Calculated properties

Formula; Space group; Case; Functional; Result
MgZnO2; R-3m; N substituting for O, under -3% of biaxial strain in the (0001) plane ({111} on the underlying cubic axes), 1 in 14; PBEsol; "a-axis length 2.917 Å; length of lattice vector c 14.96 Å; mean distance between the dopant and its 6 nearest neighbours 2.085 Å; lattice volume change on a per-atom basis 0.457 %"
RuSe2; Pnnm, No. 58; substitutional I on the Se site (I_Se), x_I = 6.25%; PBE; "a-axis length 4.990 Å; b lattice parameter 6.051 Å; length of lattice vector c 3.809 Å; mean distance between the dopant and its 4 nearest neighbours 2.659 Å; lattice volume change on a per-atom basis 2.717 %"
W2Mo2SSe7; Pm, No. 6; substitutional P on the Se site (P_Se) (site 5 of 7), sublattice concentration 1/14; r2SCAN+D3(BJ); "a-axis length 5.692 Å; b lattice parameter 3.288 Å; length of lattice vector c 12.77 Å; mean distance between the dopant and its 3 nearest neighbours 2.390 Å; lattice volume change on a per-atom basis -1.379 %"
LaYAl2O6; R32, No. 155; substitutional Pb on the Al site (Pb_Al), sublattice concentration 1/8; PBEsol; "a-axis length 5.398 Å; length of lattice vector c 13.17 Å; mean distance between the dopant and its 6 nearest neighbours 2.222 Å; lattice volume change on a per-atom basis 5.950 %"
MgSnSSe; R3m, No. 160; substitutional Al on the Mg site (Al_Mg), sublattice concentration 1/7; LDA; "a-axis length 3.890 Å; length of lattice vector c 19.69 Å; mean distance between the dopant and its 6 nearest neighbours 2.557 Å; lattice volume change on a per-atom basis -0.759 %"
HfZr2CN2; Immm; -; PBE; "a-axis length 3.263 Å; b lattice parameter 4.609 Å; length of lattice vector c 9.814 Å; crystal density 9.023 g cm⁻³; average nearest-neighbor distance 2.283 Å; minimum distance between any two atoms 2.274 Å"
TiW4; C2/m; -; PBEsol; "a-axis length 12.92 Å; b lattice parameter 4.443 Å; length of lattice vector c 2.746 Å; crystal density 16.67 g cm⁻³; average nearest-neighbor distance 2.706 Å; lattice angle β of the conventional cell 98.20 °"
HfTiTa2Nb2C6; P3m1, No. 156; substitutional Mo on the Hf site (Mo_Hf), sublattice concentration 1/4; PBEsol; "a-axis length 3.139 Å; length of lattice vector c 15.34 Å; mean distance between the dopant and its 6 nearest neighbours 2.233 Å; lattice volume change on a per-atom basis -0.775 %"